Computed values

## gaseous AlHF2⁻, doublet, anion of: difluorohydridoaluminium
ωB97X-D3(BJ) results
Hirshfeld atomic charge of Al: 0.03 e
Hirshfeld atomic charge of H: -0.24 e
charge on each fluorine atom by Hirshfeld partitioning: -0.40 e
Hirshfeld atomic spin population of aluminum: 0.83
Hirshfeld atomic spin population of hydrogen: 0.08
Hirshfeld spin on each F: 0.04

## gaseous AlMe2(CH2SiMe3), name: dimethyl(trimethylsilylmethyl)aluminium
ωB97X-D3(BJ) results
Hirshfeld atomic charge of Al: 0.54 e
Hirshfeld fragment charge per coordinated methyl group: -0.20 e
Hirshfeld charge on the trimethylsilylmethyl ligand: -0.14 e

## gaseous Al(EtCp)Me2⁻, doublet, rearranged, anion of: (ethylcyclopentadienyl)dimethylaluminium
ωB97X-D3(BJ) results
remark: the ion is at best metastable
Hirshfeld atomic charge of Al: 0.16 e
Hirshfeld atomic spin population of aluminum: 0.72

## gaseous AlH2(OEt)⁺, doublet, cation of: ethoxodihydridoaluminium
ωB97X-D3(BJ) results
Hirshfeld atomic charge of Al: 0.74 e
Hirshfeld charge per terminal H on the central Al atom: -0.09 e
partial charge of the coordinated ethoxy group in the Hirshfeld scheme: 0.43 e
Hirshfeld atomic spin population of aluminum: 0.02
Hirshfeld spin population ρ_spin of each single-atom H substituent on the central Al: 0.03
integrated Hirshfeld spin density on the ethoxo ligand: 0.91

## gaseous Al(GeH3)Cl2, name: dichloro(germyl)aluminium
ωB97X-D3(BJ) results
Hirshfeld atomic charge of Al: 0.45 e
Hirshfeld charge on the germyl ligand: -0.04 e
charge on each chlorine atom by Hirshfeld partitioning: -0.20 e

## gaseous AlMe2(NEtMe)⁺, doublet, cation of: (ethylmethylamido)dimethylaluminium
ωB97X-D3(BJ) results
Hirshfeld atomic charge of Al: 0.64 e
Hirshfeld fragment charge per coordinated methyl group: -0.10 e
Hirshfeld group charge of the methylethylamido (NMeEt) ligand: 0.55 e
Hirshfeld atomic spin population of aluminum: 0.03
Hirshfeld spin population ρ_spin of each coordinated methyl group: 0.02
Hirshfeld fragment spin of the N-ethyl-N-methylamido moiety: 0.93

## gaseous AlCl(NH2), name: amidochloroaluminium
ωB97X-D3(BJ) results
Hirshfeld atomic charge of Al: 0.41 e
Hirshfeld atomic charge of Cl: -0.23 e
sum of Hirshfeld atomic charges in the amido ligand: -0.17 e
Hirshfeld atomic spin population of aluminum: 0.83
Hirshfeld atomic spin population of chlorine: 0.09
net spin population on the amido moiety in the Hirshfeld scheme: 0.08

## gaseous AlMe2(NMe3), name: dimethyl(trimethylamine)aluminium
ωB97X-D3(BJ) results
Hirshfeld atomic charge of Al: 0.19 e
Hirshfeld fragment charge per coordinated methyl group: -0.25 e
Hirshfeld charge on the trimethylamine ligand: 0.30 e
Hirshfeld atomic spin population of aluminum: 0.74
Hirshfeld spin population ρ_spin of each coordinated methyl group: 0.07
Hirshfeld spin population on the trimethylamine ligand: 0.11